{"compound": "tetragonal U₂Pd₂Sn", "space_group": "P4/mbm, #127", "method": "DFT-r2SCAN", "elastic stiffness constant C11 [GPa]": 134, "elastic stiffness constant C12 [GPa]": 71.8, "elastic stiffness constant C13 [GPa]": 83.6, "elastic stiffness constant C33 [GPa]": 118, "elastic stiffness constant C44 [GPa]": 41.1, "elastic stiffness constant C66 [GPa]": 38.7}
{"compound": "MnFe14Co", "space_group": "Cmmm", "method": "DFT-r2SCAN", "elastic stiffness constant C11 [GPa]": 220, "elastic stiffness constant C12 [GPa]": 144, "elastic stiffness constant C13 [GPa]": 146, "elastic stiffness constant C22 [GPa]": 292, "elastic stiffness constant C23 [GPa]": 69.6, "elastic stiffness constant C33 [GPa]": 299}
{"compound": "monoclinic La₆As₂P₃Se", "space_group": "C2/m, #12", "method": "r2SCAN+rVV10", "imaginary part of the dielectric constant due to interband transitions at 3 eV": 7.2, "imaginary part of the dielectric constant due to interband transitions at 5 eV": 7.8}
{"compound": "tetragonal Eu₂Pt₃CuSi₄", "space_group": "P-4m2, #115", "method": "DFT-r2SCAN", "average partial charge on europium by Bader partitioning [e]": 1.44, "average partial charge on platinum by Bader partitioning [e]": -1.82, "average partial charge on copper by Bader partitioning [e]": -0.13, "average partial charge on silicon by Bader partitioning [e]": 0.68}
{"compound": "Ge5Se6", "space_group": "C2/m", "method": "DFT-r2SCAN", "elastic stiffness constant C44 [GPa]": 29.8, "elastic stiffness constant C55 [GPa]": 25.4, "elastic stiffness constant C66 [GPa]": 17.9, "elastic stiffness constant C15 [GPa]": -12.4, "elastic stiffness constant C25 [GPa]": 2.6, "elastic stiffness constant C35 [GPa]": -8.5}
{"compound": "tetragonal Ac₂FeCrO₆", "space_group": "P4/mmm, #123", "method": "r2SCAN+U shifted to the HSE06 gap", "E_onset (direct absorption, α = 1/μm) [eV]": 3.60, "computed onset–gap separation (E_onset − E_gap) [eV]": 0.24, "E_onset (direct absorption, α = 10/μm) [eV]": 3.69, "direct optical absorption coefficient α at λ = 589 nm [per μm]": 0.00, "photovoltaic efficiency limit of a 0.5 μm film from direct optical transitions [%]": 0.8}
{"compound": "tetragonal Pd₉PtSb₂", "space_group": "P4/mmm, #123", "method": "DFT-r2SCAN", "shortest Pd–Sb bond length [Å]": 2.75, "minimum Pd–Pd interatomic distance [Å]": 2.80, "shortest Pd–Pt bond length [Å]": 2.80}
{"compound": "rhombohedral yttrium monoxide", "space_group": "R-3m, #166", "method": "DFT-r2SCAN", "ε_1 at 633 nm": 1.7, "imaginary permittivity ε″ at 633 nm": 10}
{"compound": "triclinic Rb₄BiPu₃O₁₂", "space_group": "P-1, #2", "method": "r2SCAN+U", "shortest Pu–O bond length [Å]": 1.85, "shortest Bi–O bond length [Å]": 2.07, "shortest Rb–O bond length [Å]": 3.05}
{"compound": "tetragonal CaAg₃Zn", "space_group": "I4mm, #107", "method": "DFT-r2SCAN", "per-atom electron population of the occupied Ag(4d) states": 9.9, "E_F-referenced center of mass of the occupied Ag 4d partial DOS [eV]": -4.96, "per-atom electron population of the occupied Zn(3d) states": 10, "E_F-referenced center of mass of the occupied Zn 3d partial DOS [eV]": -7.57}
{"compound": "orthorhombic SrCaMnS₃", "space_group": "Pnma, #62", "method": "DFT-r2SCAN", "cell volume per atom [Å^3/atom]": 22.9}
{"compound": "trigonal Li₆Hf₂ZrN₆", "space_group": "P-31m, #162", "method": "DFT-r2SCAN", "EFG V_zz (Li) [×10²¹ V/m²]": 0.016, "Li-site field-gradient asymmetry parameter": 0.65, "size of the Li NMR quadrupolar coupling C_Q [MHz]": 0.016, "highest pure quadrupole resonance frequency of lithium [MHz]": 0.008, "EFG V_zz (Hf) [×10²¹ V/m²]": 5.56, "Hf-site field-gradient asymmetry parameter": 0.00}